{"formula": "[Ga(HCO3)(OH)(H2O)4]+ in aqueous media", "case": "octahedral, singlet, ligand bound by 1 O, protonated at O; ligand, in any protonation state: carbonate", "xc": "B3LYP-D4/C-PCM with 12 explicit outer waters", "average Ga–O(ligand) bond length [Å]": 1.994, "average gallium–hydroxide bond distance [Å]": 1.915, "average gallium–water bond length [Å]": 2.038, "number of hydrogen bonds donated to outer-sphere water molecules": 9, "count of accepted hydrogen bonds from outer-sphere water": 5}